Simulation summary

Calculations on C on O's site next to interstitial Li in alpha-quartz SiO2 (P3221) (net spin 1 μB at charge +2 and 2 μB at charge +1, in a metastable form at charge +1) with HISS (remark: one charge is never the lowest (negative U); the pair isn't bound at some charges; other motions may carry the capture; one vibration describes it poorly; from an extrapolated curve; such barriers missed their lab check, and real ones can be far lower) yield a Marcus capture barrier (hole capture at charge +1) of 0.19 eV.

Calculations on an Al atom (bonded to 3 N at 1.87 to 1.88 Å and 1 Se at 2.38 Å; bonded to the added Se; 1.0 Å into the Al0.25Ga0.75N from the interface at the metal face (0001) of Al0.25Ga0.75N) at an N dangling bond (backed by two Si and one Al) with Se in place of the N (charge 0; 1.4 Å into the amorphous Si3N4 from the interface at the metal face (0001) of Al0.25Ga0.75N) in a stack of Al0.25Ga0.75N with Si3N4 films on its polar faces with HSE06 ΔSCF (remark: atoms' shifts narrowly missed their lab check; one small model of the interface; the frozen core made Al's shifts 12% off in test molecules) yield a core-level Al 2p binding-energy shift (relative to the same atom without the defect) of -0.40 eV.